Computed values

[DFT-PBEsol] Sr2MnMoO6 (space group #225), at 4.5 GPa (remark: doubtful): computed band gap = 0.00 eV
[HSE06@PBE] In2GaAlP2As2 (space group #6): computed band gap = 1.13 eV
[HSE06@PBE] YGaAl6N8 (space group C2/m): computed band gap = 4.17 eV
[DFT-HSE06] ordered In0.5Ga0.5S (space group #187), at 2 GPa: computed band gap = 1.83 eV
[PBE+D3(BJ)] In2Al2PAs3 (space group #160), on the lattice of In2Ga2PAs3: computed band gap = 0.82 eV
[HSE06@PBE] ordered CdS0.5Te0.5 (space group #115), +1.5% biaxial strain in the (110) plane, other dimensions held: computed band gap = 1.04 eV
[SCAN] In4NPAs2 (space group Cm): computed band gap = 0.00 eV
[DFT-PBEsol] TaNiAl2 (space group I4/mmm): computed band gap = 0.00 eV